According to HSE06 with spin–orbit coupling, AgIn₅Se₄S₄ (P-42m) has a thermoelectric power of the undoped crystal parallel to the a axis at 900 K of -339 μV/K and an intrinsic Seebeck coefficient along the c axis at 900 K of -696 μV/K.
According to HSE06 hybrid DFT, Co 2p3/2 core-level photoemission in Co₂AlSi₂ (P-3m1) has a binding energy E_B (E_F = 0) of 776.14 eV.
At the r2SCAN meta-GGA level, MgZn₂BeO₄ (I-42m) shows a Mg root mean square displacement (1D RMSD) at 0 K of 0.050 angstrom, a Zn root mean square displacement (1D RMSD) at 0 K of 0.041 angstrom, a Be root mean square displacement (1D RMSD) at 0 K of 0.059 angstrom and an O root mean square displacement (1D RMSD) at 0 K of 0.052 angstrom.
According to r2SCAN meta-GGA, Sr₄GeN₄ (P2₁/c) (temperature: 600 K) has a median mean free path of heat-carrying phonons of 13 nm, a median group velocity v_g of the heat carriers of 2.7 km/s and a τ_median of heat-conducting phonons of 3.6 ps.
According to r2SCAN meta-GGA, BiMg2ZrO6 (R3) (remark: without LO-TO splitting) has a highest Γ-point phonon frequency of 637 cm⁻¹.
At the r2SCAN+rVV10 level, AgAl5Se8 (P-42m) (at 600 K) shows a percentage ratio of third-order to harmonic forces under classical thermal sampling of 25, a % of heat-carrying phonon scattering from 4ph processes of 27 and a percentage of lattice thermal conductivity from wave-like tunnelling of 17.
At the r2SCAN meta-GGA level, LaRh₃B (Pm-3m) shows a maximum phonon frequency of 583 cm⁻¹, a centroid of the phonon DOS of 205 cm⁻¹, a Debye temperature from the mean lattice vibrational frequency of 393 K, a width of the widest forbidden frequency range between phonon bands of 216 cm⁻¹, a zero-point vibrational energy of 38.1 meV/atom and a specific heat at constant volume at 298 K of 0.244 J/(g K).
According to r2SCAN meta-GGA, Ca4OCl6 (P63mc) has a maximum TSM electromechanical coupling k² of 0.3 %, a maximum e_31,f of a clamped film of 0.10 C/m² and a highest figure of merit for piezoelectric energy harvesting of 0.12 GPa.
According to r2SCAN meta-GGA, α-strontium metasilicate (C2/c) has an a-axis CTE at 300 K of 10.5 ppm/°C, a linear thermal expansion coefficient α_b at 300 K of 11.5 ppm/°C and a c-axis CTE at 300 K of 8.9 ppm/°C.
According to r2SCAN meta-GGA, SrMgGe (P4/nmm) (temperature: 600 K) has a κ_L along a in a single 100 nm grain of 2.0 W m-1 K-1, a lattice thermal conductivity κ_L of an individual 100 nm crystallite along the b axis of 2.0 W m-1 K-1 and a c-axis κ_ph within one 100 nm crystallite of 1.6 W m-1 K-1.
According to r2SCAN+rVV10, YInSeS (R3m) (temperature: 300 K) has a lattice thermal conductivity of 0.88 W m-1 K-1, an isotope-pure lattice thermal conductivity (LTC) of 0.88 W m-1 K-1, a lattice thermal conductivity κ_L for 100 nm grains of 0.72 W m-1 K-1, a thermal diffusivity of the lattice of 0.60 mm²/s, a constant-volume heat capacity of 1.46 MJ/(m³ K) and an anharmonic phonon line width in % of frequency (heat-capacity-weighted average) of 6.9.
According to r2SCAN with spin–orbit coupling, holes in cesium magnesium fluoride (Pm-3m) has a thermoelectric power (TEP) at 900 K with doping of 1e+18 per cubic centimetre of 890 μV/K, a thermoelectric power (TEP) at 900 K with doping of 1e+19 per cubic centimetre of 692 μV/K, a thermoelectric power (TEP) at 900 K with doping of 1e+20 per cubic centimetre of 494 μV/K and a thermoelectric power (TEP) at 900 K with doping of 1e+21 per cubic centimetre of 298 μV/K.